With r2SCAN+U, we obtain for Zn2FeWO6 in P1 a magnetic moment per atom of 0.00 μ_B/atom.
With r2SCANh, we obtain for Lu₂ZnHfO₆ in Ibca, #73 a heat of formation of -3.35 eV/atom.
With r²SCAN, we obtain for Ir₂TiSi in P6₃/mmc, #194 a crystal density of 12.83 g/cc, a cohesive energy of the solid of 6.73 eV/atom and a density of states at the Fermi level of 0.69 per eV per atom.
Calculations on Ac4C2Br5 in Immm with r2SCAN+rVV10 yield a crystal density of 6.80 g/cc, a cohesive energy of the solid of 5.08 eV/atom and a density of states at the Fermi level of 0.175 per eV per atom.
With r2SCAN+rVV10, we obtain for Cs₂TlTaS₄ in P2₁2₁2, #18 a volume of 33.1 Å³/atom.
Calculations on aurous cyanide in P6mm, #183 with r²SCAN yield a crystal density of 7.11 g/cc, an energy relative to competing phases of 359 meV/atom and a cohesive energy of the solid of 4.92 eV/atom. In experiments on it, the density is 7.2 g/cm³ (hexagonal, 298 K).
Calculations on Cs₂CaTe₂ in Cmc2₁, #36 with GGA-PBE yield a magnetic moment per atom of 0.00 μ_B/atom.
Calculations on Cs2KMoF6 in Fm-3m (gap: HSE06, wavelength: 589, thickness: 500) with r2SCAN with independent particles and HSE06's gap, at long wavelengths yield a zero-frequency IPA refractive index n(0) of 1.53 and an independent-particle birefringence Δn in the long-wavelength limit of 0.000.